Computed values

InGaO3 [R3c] / DFT (PBEsol) / compression modulus 176 GPa
CoPd2Ni5Si8 [Pm] / LAK / theoretical bandgap energy 0.00 eV
Na3AuS2 [R-3c], neutral interstitial H atom, 24-atom cell / DFT (PBEsol) / theoretical width of the largest electronic gap close to EF 0.960 eV / theoretical energy gap between occupied and unoccupied states 0.409 eV
AuAlTe2 [P3m1] / BLYP / density of states within about 0.2 eV of the Fermi energy 0.260 states/eV per atom / Fermi velocity averaged over the Fermi surface 3.008 10⁵ m/s
CsRbK2Se6 [Cm] / DFT (PBEsol) / calculated density 4.047 g/cm3 / average nearest-neighbor distance ⟨dNN⟩ 2.800 Å / lattice parameter along the a axis 10.84 Å / b-axis lattice constant 7.613 Å / lattice parameter c 7.665 Å / lattice angle β of the conventional cell 91.36 degrees
ordered ScSbS1.5Te1.5 [Cm], sheet, 2 layers / rev-vdW-DF2 (remark: doubtful) / E_vac − E_VBM 5.17 eV
TiMoS4 [P-6m2] / PBE+D2 (remark: doubtful) / density of states within about 0.4 eV of the Fermi energy 0.212 states/eV per atom
rock-salt ScN [Fm-3m], (001) surface, 6.7 Å film / r2SCAN meta-GGA / surface energy γ 1.38 J/m^2
ordered Sc2In0.5Ga0.5 [P-6m2], (11-20) face, 9.9 Å film / DFT (PBEsol) (remark: doubtful: it includes the strain energy of another functional's geometry) / surface energy γ 1.38 J/m^2
ordered CaHf0.75Zr0.25S3 [Pm] / HSE06@PBE / theoretical bandgap energy 1.51 eV
ordered In0.5Al0.5As [P3m1] / HSEsol / theoretical bandgap energy 1.26 eV
KBiS2 [R-3m], (11-20) face, 12.3 Å film / PBE0@PBE / E_vac − E_VBM 5.27 eV
face-centered cubic Rh, neutral single vacancy, 27-atom cell, from the pure elements / r2SCAN meta-GGA / formation energy 2.16 eV [experimental value: Rh (Fm-3m): vacancy formation energy = 1.71 eV]
Ba3CaF4Cl4 [I4mm] / WC / formation enthalpy -3.43 eV/atom
alpha-HGaO2 [Pnma], (010) surface, 4.5 Å film / DFT (PBEsol) / conduction band minimum below the vacuum level 5.66 eV
HfSi2N4 [R3m] / SevenNet-l3i5 (machine-learned potential) / average volume per atom 10.1 Å3/atom
trigonal Te, (0001) face, 5.9 Å film / DFT-LDA / surface energy γ 0.30 J/m^2
Sn2ZrPtS8, sheet / DFT (PBEsol) / formation enthalpy -0.65 eV/atom
ordered K2Se2.5S0.5 [Cm] / DFT (PBEsol) (remark: doubtful) / average electronic part of the relative permittivity 6.914 / static refractive index n(0) averaged over directions 2.629
WMoS2Se2 [Pm] / PBE+D3(BJ) (remark: doubtful) / electron effective mass 0.78 m_0
BiGaO3 [R32] / MACE-MPA-0+D3(BJ) (machine-learned potential) / compression modulus 148 GPa
Ba2CoNiO5 [P4/mmm] / TPSS / net magnetic moment μ 0.49 μB/atom
MoN [P63/mmc], (10-10) face, 9.8 Å film / r²SCAN+D3(BJ)-ATM / density of states within about 0.2 eV of the Fermi energy 0.486 states/eV per atom
ZrTaC2 [R-3m], neutral Zr-on-Ta antisite defect, 28-atom cell, from the pure elements / DFT (PBE) / formation energy -0.39 eV